parallel-stacked bilayer WSi$_2$N$_4$ (AbBcBbA BcCaCcB), P$_⊥$ = 2 GPa, sites bottom → top, anions uppercase
functional: rev-vdW-DF2
remark: not checked against measurements
valence band edge E$_v$ relative to the vacuum above the top surface: -5.090 eV
CBM vs. vacuum (top surface): -3.259 eV

α-In$_2$Se$_3$-type monolayer of GaInS$_2$Se with S-Ga-Se-In-S stacking from the bottom, polarization-flipped form with the fourfold metal on top, at the lattice of the polar form with the fourfold metal at the bottom
functional: LDA
remark: not checked against measurements
valence band edge E$_v$ relative to the vacuum above the top surface: -5.474 eV
CBM vs. vacuum (top surface): -4.485 eV

MoS$_2$, 6 layers, AbA/CaC/BcB/CaC/AbA/BcB stacking, site order: bottom to top, uppercase = anion
functional: rev-vdW-DF2
remark: not checked against measurements
valence band edge E$_v$ relative to the vacuum above the top surface: -5.618 eV
CBM vs. vacuum (top surface): -4.722 eV

bilayer of GaSe-type GaInS2 (S-Ga-In-S from the bottom) on GaSe in AbbA BccB stacking, stacking listed bottom to top, anions in uppercase, layers strained to a common in-plane lattice constant
functional: LDA
remark: not checked against measurements
valence band edge E$_v$ relative to the vacuum above the top surface: -6.184 eV
CBM vs. vacuum (top surface): -4.755 eV

monolayer PtSSe on monolayer SnS$_2$, Se-Pt-S from the bottom, in AbC BcA stacking, stacking listed bottom to top, anions in uppercase, layers strained to a common in-plane lattice constant
functional: LDA
remark: not checked against measurements
valence band edge E$_v$ relative to the vacuum above the top surface: -6.475 eV
CBM vs. vacuum (top surface): -6.020 eV

AbbA BcA-stacked ZrSSe/GaSe heterobilayer with ZrSSe on top (Se-Zr-S from the bottom), stacking listed bottom to top, anions in uppercase, layers strained to a common in-plane lattice constant
functional: r²SCAN+rVV10
remark: not checked against measurements
E$_{VBM}$ relative to the top-surface vacuum level, at k = Γ + 0.18(K − Γ): -5.949 eV
wavefunction weight on layer 1 from the bottom at the valence band edge E$_v$: 86 %
wavefunction weight on layer 2 from the bottom at the valence band edge E$_v$: 14 %
E$_{CBM}$(M) − E$_{vac}$ (top side): -5.138 eV
CBM weight on layer 1 from the bottom: 0.00 %
CBM weight on layer 2 from the bottom: 100 %

bilayer of boron phosphide on MoSSe (S-Mo-Se from the bottom) in AbA Bc stacking, stacking listed bottom to top, anions in uppercase, layers strained to a common in-plane lattice constant
functional: rev-vdW-DF2 with spin-orbit coupling
remark: not checked against measurements
E$_{VBM}$ relative to the top-surface vacuum level, at k = Γ + 0.97(K − Γ): -5.300 eV
wavefunction weight on layer 1 from the bottom at the valence band edge E$_v$: 90 %
wavefunction weight on layer 2 from the bottom at the valence band edge E$_v$: 10 %
K-valley conduction band edge E$_c$ relative to the vacuum level on the upper side: -4.459 eV
CBM weight on layer 1 from the bottom: 12 %
CBM weight on layer 2 from the bottom: 88 %

bilayer of GaSe-type Ga2SSe (S-Ga-Ga-Se from the bottom) on PtSe2 in AbC AccA stacking, stacking listed bottom to top, anions in uppercase, layers strained to a common in-plane lattice constant
functional: rev-vdW-DF2 with spin-orbit coupling
remark: not checked against measurements
E$_{VBM}$ relative to the top-surface vacuum level, at k = Γ + 0.21(K − Γ): -5.227 eV
wavefunction weight on layer 1 from the bottom at the valence band edge E$_v$: 84 %
wavefunction weight on layer 2 from the bottom at the valence band edge E$_v$: 16 %
conduction band minimum (CBM) relative to the top-side vacuum level, at 0.48 of the way from Γ to M: -4.115 eV
CBM weight on layer 1 from the bottom: 94 %
CBM weight on layer 2 from the bottom: 6 %

4-layer GaSe stack with AbbA BccB AbbA BaaB stacking, site order: bottom to top, uppercase = anion
functional: HSE06 on r²SCAN+rVV10 geometries
remark: not checked against measurements
VBM vs. upper vacuum level (at 0.08 of Γ→M): -5.725 eV
wavefunction weight on layer 1 from the bottom at the valence band edge E$_v$: 14 %
wavefunction weight on layer 2 from the bottom at the valence band edge E$_v$: 37 %
wavefunction weight on layer 3 from the bottom at the valence band edge E$_v$: 35 %
wavefunction weight on layer 4 from the bottom at the valence band edge E$_v$: 13 %
E$_{CBM}$ at Γ w.r.t. the vacuum above the top surface: -3.599 eV

AbbA BccB-stacked parallel GaS bilayer, P$_⊥$ = 2 GPa, sites bottom → top, anions uppercase
functional: optB86b-vdW
remark: not checked against measurements
valence band edge E$_v$ relative to the vacuum above the top surface: -5.986 eV
CBM vs. vacuum (top surface): -4.049 eV

ZrSSe/PtSe$_2$ heterobilayer (top/bottom) in AbC/AcB stacking, upper layer Se-Zr-S bottom to top, stacking listed bottom to top, anions in uppercase, layers strained to a common in-plane lattice constant
functional: rev-vdW-DF2
remark: not checked against measurements
valence band edge E$_v$ relative to the vacuum above the top surface: -5.622 eV
CBM vs. vacuum (top surface): -5.347 eV

a bilayer of H-MoSTe (Te-Mo-S from the bottom) on H-MoSTe (S-Mo-Te from the bottom) in AbA BaB stacking, sites lettered from the bottom, anions in capitals
functional: r²SCAN+rVV10
remark: not checked against measurements
zone-center VBM energy with the top-side vacuum level set to zero: -6.059 eV
wavefunction weight on layer 1 from the bottom at the valence band edge E$_v$: 50 %
wavefunction weight on layer 2 from the bottom at the valence band edge E$_v$: 50 %
conduction band edge E$_c$ at 0.59 of the Γ–K distance from the zone center, relative to the vacuum level on the upper side: -5.066 eV
CBM weight on layer 1 from the bottom: 50 %
CBM weight on layer 2 from the bottom: 50 %